Calculated properties

Q: What does r2SCAN give for Cs3AgO2 (space group #72)?
A: The average electronic part of the relative permittivity is 3.689 and the directionally averaged long-wavelength refractive index is 1.921.

Q: What does PBEsol give for Cs4KCuO2Te (space group #123) (remark: doubtful)?
A: The average electronic part of the relative permittivity is 3.786 and the directionally averaged long-wavelength refractive index is 1.946.

Q: What does r2SCAN+D4 give for KCuC2 (space group #12)?
A: The average electronic part of the relative permittivity is 3.838 and the directionally averaged long-wavelength refractive index is 1.959.

Task: estimate the r2SCAN+D3(BJ)-ATM result for LuScB2O6 (space group #148) (lattice fixed to that of LuAlB2O6).
Answer: average electronic part of the relative permittivity 3.516, directionally averaged long-wavelength refractive index 1.875 and Δn (ne − no) -0.077